With PBEsol (partly with r2SCAN force constants) + T-matrix and Boltzmann transport, we obtain for the point defect As_{Ga} in alpha-gallium oxide in R-3c (neutral, 1e20 defects/cm³, 300 K, relaxation-time approximation) (remark: the same calculation in r2SCAN missed its lab check; may not be converged in the phonon mesh) a phonon frequency at 50% thermal conductivity accumulation of 2.4 THz and a phonon mean free path Λ corresponding to a normalized cumulative thermal conductivity of 50% of 62 nm.
Calculations on the point defect Hf_{Al} in alpha-alumina (neutral, 1 unpaired electron, 1e20 defects/cm³, 300 K, relaxation-time approximation) with HSE06 (partly with r2SCAN force constants) + T-matrix and Boltzmann transport (remark: the same calculation in r2SCAN missed its lab check; leaves out scattering by the defect's spin or reorientation; may not be converged in the phonon mesh; the force constants are rough) yield a phonon frequency at 50% thermal conductivity accumulation of 5.6 THz and a phonon mean free path Λ corresponding to a normalized cumulative thermal conductivity of 50% of 24 nm.
With r2SCAN + T-matrix and Boltzmann transport, we obtain for As on Al's site in zinc-blende AlP in F-43m (neutral, 1e20 defects/cm³, 300 K, relaxation-time approximation) (remark: this method missed its lab check) a phonon frequency at 50% thermal conductivity accumulation of 3.7 THz and a phonon mean free path Λ corresponding to a normalized cumulative thermal conductivity of 50% of 59 nm.
Calculations on the O vacancy in wurtzite beryllium oxide (charge +2, no free-carrier scattering, 1e20 defects/cm³, 300 K, relaxation-time approximation) with HSE06 (partly with r2SCAN force constants) + T-matrix and Boltzmann transport (remark: the same calculation in r2SCAN missed its lab check on dopants that give free carriers; the defect's scattering is probably a little low; a lower structure may have been missed; this charge state may not be the stable one) yield a phonon frequency at 50% thermal conductivity accumulation of 6.8 THz and a phonon mean free path Λ corresponding to a normalized cumulative thermal conductivity of 50% of 68 nm.
With r2SCAN + T-matrix and Boltzmann transport, we obtain for Er on Sn's site in rutile SnO2 in P42/mnm (charge -1, no free-carrier scattering, 1e20 defects/cm³, 300 K, relaxation-time approximation) (remark: this method missed its lab check on dopants that give free carriers; the defect's scattering is probably a little low) a phonon frequency at 50% thermal conductivity accumulation of 2.9 THz and a phonon mean free path Λ corresponding to a normalized cumulative thermal conductivity of 50% of 62 nm.
Calculations on the point defect Na_{i} in boron nitride in F-43m (charge +1, no free-carrier scattering, 1e20 defects/cm³, 300 K, relaxation-time approximation) with HSE06 (partly with r2SCAN force constants) + T-matrix and Boltzmann transport (remark: the same calculation in r2SCAN missed its lab check on dopants that give free carriers; the defect's scattering is probably a little low) yield a phonon frequency at 50% thermal conductivity accumulation of 5.2 THz and a phonon mean free path Λ corresponding to a normalized cumulative thermal conductivity of 50% of 890 nm.
Calculations on Sb on Ga's site in zinc-blende GaAs in F-43m (charge +2, no free-carrier scattering, 1e20 defects/cm³, 300 K, relaxation-time approximation) with PBEsol (partly with r2SCAN force constants) + T-matrix and Boltzmann transport (remark: the same calculation in r2SCAN missed its lab check on dopants that give free carriers; the defect's scattering is probably a little low; the change in the bonds probably reaches beyond the atoms calculated; from a small supercell, whose images affect the defect strongly) yield a phonon frequency at 50% thermal conductivity accumulation of 1.4 THz and a phonon mean free path Λ corresponding to a normalized cumulative thermal conductivity of 50% of 230 nm.
Calculations on the point defect H_{i} in B3 aluminum arsenide (charge +1, no free-carrier scattering, 1e20 defects/cm³, 300 K, relaxation-time approximation) with PBEsol (partly with r2SCAN force constants) + T-matrix and Boltzmann transport (remark: the same calculation in r2SCAN missed its lab check on dopants that give free carriers; the defect's scattering is probably a little low; rough, as an atom is too loosely held to be harmonic) yield a phonon frequency at 50% thermal conductivity accumulation of 2.9 THz and a phonon mean free path Λ corresponding to a normalized cumulative thermal conductivity of 50% of 44 nm.
Calculations on the point defect Re_{Al} in wurtzite aluminum nitride in P63mc (neutral, 1e20 defects/cm³, 300 K, relaxation-time approximation) with PBEsol (partly with r2SCAN force constants) + T-matrix and Boltzmann transport (remark: the same calculation in r2SCAN missed its lab check) yield a phonon frequency at 50% thermal conductivity accumulation of 6.9 THz and a phonon mean free path Λ corresponding to a normalized cumulative thermal conductivity of 50% of 38 nm.
Calculations on the point defect Ga_{Ge} in rutile germanium dioxide in P42/mnm (charge -1, no free-carrier scattering, 1e20 defects/cm³, 300 K, relaxation-time approximation) with PBEsol (partly with r2SCAN force constants) + T-matrix and Boltzmann transport (remark: the same calculation in r2SCAN missed its lab check on dopants that give free carriers; the defect's scattering is probably a little low) yield a phonon frequency at 50% thermal conductivity accumulation of 3.9 THz and a phonon mean free path Λ corresponding to a normalized cumulative thermal conductivity of 50% of 60 nm.
Calculations on the point defect As_{Si} in 3C-silicon carbide (charge +1, no free-carrier scattering, 1e20 defects/cm³, 300 K, relaxation-time approximation) with HSE06 (partly with r2SCAN force constants) + T-matrix and Boltzmann transport (remark: the same calculation in r2SCAN missed its lab check on dopants that give free carriers; the defect's scattering is probably a little low; may not be converged in the phonon mesh) yield a phonon frequency at 50% thermal conductivity accumulation of 3.1 THz and a phonon mean free path Λ corresponding to a normalized cumulative thermal conductivity of 50% of 970 nm.
Calculations on the point defect As_{O} in bixbyite indium oxide in Ia-3 (charge +1, As relaxed off the site, no free-carrier scattering, 1e20 defects/cm³, 300 K, relaxation-time approximation) with HSE06 (partly with r2SCAN force constants) + T-matrix and Boltzmann transport (remark: the same calculation in r2SCAN missed its lab check on dopants that give free carriers; the defect's scattering is probably a little low) yield a phonon frequency at 50% thermal conductivity accumulation of 1.2 THz and a phonon mean free path Λ corresponding to a normalized cumulative thermal conductivity of 50% of 180 nm.